crystal & symmetry & method & remark & result \\
\hline
LaCo6Si6 & C2/m & r2SCAN & - & total magnetic moment per atom 0.00 μ_B/atom \\
Lu4FeSbO10 & Pm & r²SCAN+U & - & compression modulus 168 GPa \\
MnBe3 & R-3m & r2SCAN & - & compression modulus 111 GPa \\
ScIn5O4 & P2/m & r2SCAN & - & formation energy from the elements -1.67 eV per atom \\
Mn2Ge & Fm-3m & r2SCAN & - & formation energy from the elements -0.14 eV per atom \\
TiGeF6 & R3 & r2SCAN & - & formation energy from the elements -3.09 eV per atom \\
CsSrI3 & Cmcm & r2SCAN & - & static dielectric constant 6.1 \\
Hf3TiC4 & Pm-3m & PBEsol+DMFT at 600 K with a fixed double counting, paramagnetic & - & energy gap from paramagnetic DMFT 0.0 eV; DMFT quasiparticle mass enhancement m*/m_b 1.02; Sommerfeld coefficient γ per formula unit from DMFT 2.6 mJ/(mol K²); maximum root-mean-square z component of the instantaneous local moment in DMFT 1.48 μB; maximum persistent local magnetic moment along one axis in the paramagnetic state (DMFT) 0.00 μB \\
YTiF7 & Pmmn & r²SCAN+rVV10 & - & total magnetic moment per atom 0.00 μ_B/atom \\
Cu3Ti2Ta2O12 & C2/m & r²SCAN+U & - & modulus of elasticity in shear 116 GPa; Young's modulus 299 GPa \\
Au2RuO6 & P2_1/c & r²SCAN+rVV10 & - & volumetric mass density 9.18 g/cm^3; energy relative to the most stable decomposition products 69 meV per atom; atomisation energy per atom 3.94 eV per atom; density of states at the Fermi level 0.36 per eV per atom \\
SnMo2O6 & P2_1/c & r2SCAN & - & total magnetic moment per atom 0.00 μ_B/atom \\
MgGa2As2 & R-3m & r²SCAN+rVV10 & - & volumetric mass density 4.97 g/cm^3; energy relative to the most stable decomposition products 75 meV per atom; atomisation energy per atom 3.22 eV per atom; density of states at the Fermi level 0.06 per eV per atom \\
ZnNbF6 & P-1 & r2SCAN & - & volume per atom 13.7 Å^3/atom \\
Ni2Ga2O5 & C2 & r²SCAN+U & - & formation energy from the elements -1.76 eV per atom \\
Cu2O(SO4) & I4_1/amd & a study of an altermagnet's splitting in HSE06 (with r²SCAN+U's k-mesh correction) & from a coarse k-mesh & HSE06 mean altermagnetic band splitting 0.091 eV \\